First-principles data

## NiPZr4 [P4/mcc, #124]
r2SCAN meta-GGA results
shear modulus: 52 GPa
Young's modulus: 137 GPa

## IrLaNi [Imma, #74]
r2SCAN meta-GGA results
density: 12.26 g/cm³
energy above competing phases: 5 meV/atom
cohesive energy: 5.80 eV/atom
states at Fermi level: 0.67 per eV per atom

## full-Heusler Pd2SnY
r2SCAN meta-GGA results
bulk modulus: 118 GPa

## Pd3Rb2S4 [Fddd, #70]
HSE06 hybrid DFT results
calculated least direct gap: 2.42 eV
calculated band gap with spin-orbit coupling: 2.30 eV